Calculated properties

Calculations on the adsorbed product of the step CoCp(CO)2 → Co(C5H5)(CO)* + CO* on bare Cu(111) (coverage 1.14 per nm²) with r2SCAN on r2SCAN+rVV10 geometries (remark: not fully relaxed in its magnetic state; the product may have lower forms) yield a work function with the adsorbate present of 4.29 eV.